{"formula": "TaW2Mo2C5", "sg": "P3m1", "case": "+3% shear strain between [0001] and [1-100]", "xc": "r2SCAN", "average nearest-neighbor distance [angstrom]": 2.170, "shortest center-to-vertex distance in the Ta coordination polyhedron [angstrom]": 2.215, "largest Ta–ligand distance in the first coordination shell [angstrom]": 2.317}